DFT results

Within r2SCAN+rVV10, the (11-20) ordered Hg0.5Cd0.5S surface (R3m, rhombohedral) (HgCdS2-terminated, with HgCdS2 beneath) is found to have a direction-averaged surface stress (tensile positive) of 0.2 N/m.
Within r²SCAN, Fe diffusing interstitially in ZrSiO4 (zirconium orthosilicate) (zircon-type, neutral, unpaired electrons: 2) (remark: this method missed its lab check) is found to have a migration barrier along [0 0 1] of 0.40 eV.
N on the Se site in Cu2CdSiSeS3 (Cm, monoclinic) was studied in r2SCAN with HSE06 band edges (remark: further charges may be stable), where its number of unpaired spins in charge state 0 equals 1 and its number of unpaired spins in charge state -1 equals 0.00.
The complex formed by Mg on the Al site and Mg on the Al site in theta-aluminum oxide was studied in HSE06 (remark: shallow levels aren't counted), where its highest stable charge state q_max equals 1 e and its most negative stable charge state equals -2 e.
Within HSE06, the (101) Si2BAs surface (I-42d, tetragonal) (terminated by a half layer of Si, with As beneath, from the bulk band edges) is found to have an ionization potential of 5.15 eV.
Within r²SCAN, the complex formed by C on the N site and S on the N site in wurtzite aluminum nitride is found to have a charge-state transition level (2+/+) referenced to the VBM of -0.22 eV and a charge-state transition level (+/0) referenced to the VBM of 0.87 eV.
the (001) GdPd2Ge2 surface (I4/mmm, tetragonal) (terminated by a half layer of Gd, with Ge beneath) was studied in r²SCAN, where its electron work function equals 3.09 eV.
S on As's site in BaAs2 (Pc) (site 2a at 0.72 0.15 0.25, in the growth that favours it most) was studied in r2SCAN+rVV10 with HSE06 band edges (remark: further charges may be stable), where its formation energy at the VBM for charge state +1 equals 1.47 eV, its formation energy at the VBM for charge state 0 equals 2.02 eV and its formation energy at the VBM for charge state -1 equals 2.58 eV.
Within r2SCAN with HSE06 band edges, an As-on-Ga antisite defect in zinc-blende gallium(III) arsenide (F-43m, cubic) is found to have a ZPL energy for hole capture by the 0 charge state of 0.73 eV, a relaxation energy E_rel (hole capture, initial charge 0) of 0.18 eV, an average phonon energy for hole capture in charge state 0 of 24 meV, a Huang–Rhys factor S (lower bound, hole capture, q = 0) of 7.4, a classical barrier height E_b for nonradiative h⁺ capture at q = 0 of 0.43 eV and a luminescence peak if a centre of charge 0 captures a hole radiatively of 0.55 eV.
the (101) MnCo4Ge6 surface (I-42m, tetragonal) (terminated by a half layer of MnGe, with Ge beneath) was studied in r²SCAN, where its surface energy equals 1.43 J m⁻².
Within RPA+ on r2SCAN's orbitals, Cl vacancy (Vac_{Cl}) diffusion in LiCl (lithium chloride) (rock-salt, +1 charge state) is found to have a migration barrier for a nearest-neighbor hop of 3.61 Å of 0.76 eV.
Within r²SCAN, the (010) VCr2Ga surface (Ama2, orthorhombic) (VCr-terminated, with 2 Cr beneath) is found to have an electron work function of 3.89 eV.